When polar orthorhombic (Pca21) ZrO2 with Gd on 12.5% of the cation sites, Ge on 6.25% of the cation sites and compensating vacancies on 3.12% of the O sites (stress-free, one quasi-random Zr26Gd4Ge2O62 cell) is calculated with r²SCAN (remark: not checked against measurements; the polar phase is strongly distorted), the mean optical permittivity is 4.81.

We ran GGA-PBEsol on tetragonal (P42/nmc) Hf0.5Zr0.5O2 with Si on 6.25% of the cation sites and uncompensated vacancies on 3.12% of the O sites (stress-free, one quasi-random Hf15Zr15Si2O62 cell) (remark: not checked against measurements; the tetragonal cell is distorted, and is tetragonal only on average) and found that its mean optical permittivity is 5.65.

We ran GGA-PBEsol on monoclinic HfO2, space group P21/c, with Sn substituted on 37.5% of the cation sublattice (stress-free, one quasi-random Hf20Sn12O64 cell) (remark: not checked against measurements; the monoclinic phase is strongly distorted) and found that its mean optical permittivity is 4.90.

We ran GGA-PBEsol on tetragonal (P42/nmc) Hf0.5Zr0.5O2 with Mg on 3.12% of the cation sites and compensating vacancies on 1.56% of the O sites (clamped to the polar phase's (111) plane at -1% biaxial strain, in its own lowest orientation, one quasi-random Zr16Hf15MgO63 cell) (remark: not checked against measurements; the tetragonal cell is distorted, and is tetragonal only on average) and found that its mean optical permittivity is 5.28.

When Ti-substituted Pca2₁ Hf0.5Zr0.5O2, 9.38% of cation sites (stress-free, one quasi-random Zr15Hf14Ti3O64 cell) is calculated with GGA-PBEsol (remark: not checked against measurements), the mean optical permittivity is 5.53.

We ran r²SCAN on Ge-substituted Pca2₁ ZrO2, 6.25% of cation sites (stress-free, one quasi-random Zr30Ge2O64 cell) (remark: not checked against measurements) and found that its mean optical permittivity is 4.97.

When tetragonal ZrO2:Gd,Ta (P42/nmc, 12.5% Gd and 12.5% Ta relative to all cations) (stress-free, one quasi-random Zr24Gd4Ta4O64 cell) is calculated with GGA-PBEsol (remark: not checked against measurements), the mean optical permittivity is 5.50.

When P42/nmc-phase ZrO2 whose cation sites are 3.12% Ca and whose O sites are 1.56% vacant, the vacancies compensating the dopant (stress-free, one quasi-random Zr31CaO63 cell) is calculated with GGA-PBEsol (remark: not checked against measurements), the mean optical permittivity is 5.51.

When polar orthorhombic (Pca21) ZrO2 with Lu on 3.12% of the cation sites and Nb on 3.12% of the cation sites (stress-free, one quasi-random Zr30LuNbO64 cell) is calculated with LDA (remark: not checked against measurements), the mean optical permittivity is 5.53.

We ran GGA-PBEsol on tetragonal (P42/nmc) ZrO2 with Si on 12.5% of the cation sites, the dopants occupying adjacent cation planes in turn, normal to the c axis of the polar phase (stress-free, Zr28Si4O64 cell) (remark: not checked against measurements; the tetragonal cell is distorted, and is tetragonal only on average) and found that its mean optical permittivity is 5.31.

We ran HSE on beryllium-doped Hf0.5Zr0.5O2 in the polar Pca2_1 phase, Be on 6.25% of cation sites with compensating V_O on 3.12% of O sites (stress-free, one quasi-random Hf15Zr15Be2O62 cell) (remark: not checked against measurements) and found that its mean optical permittivity is 4.38.

When tetragonal (P42/nmc) Hf0.5Zr0.5O2 with Ge on 6.25% of the cation sites (clamped to the polar phase's (001) plane at -2% biaxial strain, in its own lowest orientation, one quasi-random Hf15Zr15Ge2O64 cell) is calculated with r²SCAN (remark: not checked against measurements), the mean optical permittivity is 4.86.